Simulation summary

Q: What does HSE06 on r²SCAN+rVV10 geometries give for polar orthorhombic ZrO₂ (space group 29) with cation-site Sc at 6.25% and compensating O vacancies on 1.56% of the O sublattice (biaxially strained (-1%) (001) film, single Zr₃₀Sc₂O₆₃ SQS, coherent polarization reversal by exchange of the polar and nonpolar spacer layers) (remark: not checked against measurements)?
A: The polarization reversal barrier is 35.7 meV per formula unit.

Task: estimate the PW6B95-D3(BJ)//ωB97X-D3(BJ) result for the pre-reactive complex of the abstraction RhCl(CO)₂ + SiH₃ → Rh(CO)₂ + SiH₃Cl in the gas phase (2S+1 = 2) (remark: not checked against measurements).
Answer: H(298 K) − ΣH(free reactants, 298 K) -169.9 kJ/mol

Q: What does r²SCAN on HSE06 geometries give for a nitrogen self-interstitial in beta-Si₃N₄ (charge 0, spin 1/2, about Cs symmetry, nucleus: Si with 5 N at 1.74 to 1.83 Å, 1.83 Å from the atom with the most spin) (remark: the isotropic part lacks core polarization)?
A: The ²⁹Si isotropic hyperfine coupling constant is 10.1 MHz and the A_dip(²⁹Si) (A∥ = A_iso + 2A_dip) is 0.91 MHz.

Q: What does PBE0-D3(BJ)/SMD//B3LYP-D4 give for the aqueous cleavage of the Si-O bond of Si(OH)F2-OSiH3 (a cluster model of SiO2) by HF2⁻ (6 further explicit waters, etchant at 1 mol/L, an alternative to the lowest path found, associative path) (remark: this method missed its lab check)?
A: The maximum Gibbs energy rise from the reactants or any minimum to a later transition state at 25 °C is 36.4 kJ/mol.